First-principles data

We ran r2SCAN on the point defect Te_O in m-hafnium oxide (O site, CN = 4 (Hf), d_avg = 2.20 Å, M = 0 μB (q = +4), 1 μB (q = +3)) (remark: it has rearranged away from the named sites; one charge is never the lowest (negative U); an unsure charge correction; such barriers missed their lab check, and real ones can be far lower) and found that its Marcus electron-capture barrier, q = +4 is 0.21 eV.